amorphous In-Ga-O with In:Ga = 1:2, 16 non-hydroxyl O atoms (those within 4 Å of the defect) at interstitial H (charge +1; as a hydroxyl; nearest metals Ga at 2.4 Å, Ga at 2.5 Å, In at 2.6 Å, In at 2.9 Å and In at 3.1 Å) / r²SCAN (remark: not checked against measurements; a learned potential made the glass; without the cell's charged background, about 0.2 eV higher per unit of positive charge) / mean initial-state O 1s binding-energy shift (relative to the same atoms without the defect): 0.05 eV